Calculated properties

Task: estimate the HSE06 result for HfTaTi2O8 (C2/m).
Answer: total magnetic moment per atom 0.08 μ_B/atom

Q: What does r²SCAN give for MnFePtNi (P4mm)?
A: The total magnetic moment per atom is 1.96 μ_B/atom.

Q: What does rVV10 give for an isolated sheet of CdFeBr4 (C2/m) (1 layer)?
A: The total magnetic moment per atom is 0.67 μ_B/atom.

Q: What does GGA-PBE give for a slab cut parallel to the (001) plane of Fe4Ni (about 7 Å thick, with Mn for the outermost Fe)?
A: The total magnetic moment per atom is 2.80 μ_B/atom.

Q: What does vdW-DF2 give for tetragonal rutile VO2(001) surface (5.7 Å film)?
A: The total magnetic moment per atom is 0.33 μ_B/atom.

Q: What does GGA-PBE give for VOTe (Cmmm)?
A: The total magnetic moment per atom is 0.47 μ_B/atom.

Q: What does HSE06 give for Sr2Ba2IrRhO8 (Amm2)?
A: The total magnetic moment per atom is 0.14 μ_B/atom.

Q: What does GGA-PBE give for the (11-20) surface of CoAg (R-3m) (6.8 Å film)?
A: The total magnetic moment per atom is 0.89 μ_B/atom.

Task: estimate the GGA-PBEsol result for NiFe(10-10) surface (R-3m) (5.7 Å film).
Answer: total magnetic moment per atom 1.73 μ_B/atom

Task: estimate the GGA-PBEsol result for DyNiSb (F-43m).
Answer: total magnetic moment per atom 1.65 μ_B/atom

Task: estimate the PBE+rVV10L result for antiperovskite Mn3AgN (Pm-3m).
Answer: total magnetic moment per atom 1.99 μ_B/atom

Q: What does GGA-PBE give for FeNiB2(010) surface (Amm2) (8.7 Å film)?
A: The total magnetic moment per atom is 0.33 μ_B/atom.

Q: What does revPBE give for a slab cut parallel to the (0001) plane of Ru2Ir (about 13 Å thick ({111} on the underlying cubic axes), with Fe for the outermost Ru)?
A: The total magnetic moment per atom is 0.93 μ_B/atom.

Task: estimate the vdW-DF-cx result for Co3Cu2(001) surface (Immm) (6.3 Å film).
Answer: total magnetic moment per atom 0.99 μ_B/atom

Task: estimate the vdW-DF result for an isolated sheet of VSe2 (P-3m1) (3 layers).
Answer: total magnetic moment per atom 0.19 μ_B/atom

Q: What does revPBE give for PtFeCoNi5 (Immm)?
A: The total magnetic moment per atom is 1.00 μ_B/atom.

Task: estimate the r²SCAN result for VHf2NbO8 (I-4).
Answer: total magnetic moment per atom 0.17 μ_B/atom

Task: estimate the GGA-PBE result for PdNiAu2(110) surface (P4/mmm) (8.3 Å film).
Answer: total magnetic moment per atom 0.19 μ_B/atom

Q: What does GGA-PBEsol give for Cs2NaCoF6 (R-3m)?
A: The total magnetic moment per atom is 0.40 μ_B/atom.

Q: What does GGA-PBEsol give for MnAuZn2(110) surface (P4/mmm) (3.9 Å film)?
A: The total magnetic moment per atom is 0.94 μ_B/atom.

Q: What does GGA-PBE give for Sr2NiMoO6(100) surface (I4/m) (5.6 Å film) (remark: not the ground state)?
A: The total magnetic moment per atom is 0.20 μ_B/atom.

Task: estimate the AM05 result for the (110) surface of L10 PtFe (P4/mmm) (9.5 Å film).
Answer: total magnetic moment per atom 1.70 μ_B/atom

Task: estimate the GGA-PBEsol result for MnReGe2(001) surface (P21) (9.6 Å film).
Answer: total magnetic moment per atom 0.45 μ_B/atom

Q: What does GGA-PBEsol give for CoPtNi(11-20) surface (P3m1) (6.5 Å film)?
A: The total magnetic moment per atom is 1.04 μ_B/atom.

Q: What does HSE06 give for a slab cut parallel to the (001) plane of YS (about 11 Å thick, with Gd for the outermost Y)?
A: The total magnetic moment per atom is 1.78 μ_B/atom.

Q: What does AM05 give for VZr2NbO8 (I-4)?
A: The total magnetic moment per atom is 0.17 μ_B/atom.

Q: What does LDA give for Ni2TaCo6Al3 (Pmm2)?
A: The total magnetic moment per atom is 0.35 μ_B/atom.

Task: estimate the GGA-PBE result for InVSe4 (P2/m).
Answer: total magnetic moment per atom 0.09 μ_B/atom

Q: What does GGA-PBE give for FeTaN2 (P-6m2)?
A: The total magnetic moment per atom is 0.75 μ_B/atom.

Q: What does HSE03 give for TiPS3 (R-3) (remark: doubtful)?
A: The total magnetic moment per atom is 0.29 μ_B/atom.

Task: estimate the GGA-PBEsol result for CuAl2-type FeSn2 (remark: not the ground state).
Answer: total magnetic moment per atom 0.47 μ_B/atom

Q: What does LDA (VWN) give for Fe4Co (I4/mmm)?
A: The total magnetic moment per atom is 2.31 μ_B/atom.